Calculated properties

Crystal	Space group	Case	Functional	Computed energy gap [eV]
Si2CGe	P-4m2	+1% uniaxial strain along [110]	GFN1-xTB (tight binding)	0.37